First-principles data

DFT (r2SCAN) gives Cs2WO2F4 in Cm a calculated density of 5.38 g/cc, an energy above the convex hull of competing phases of -76 meV atom⁻¹ and an E$_{coh}$ per atom of 4.97 eV per atom.

DFT (r2SCAN) gives Nb2TcSe in P4/nmm a modulus of rigidity (G) of 35 GPa and a Young's modulus of 92 GPa.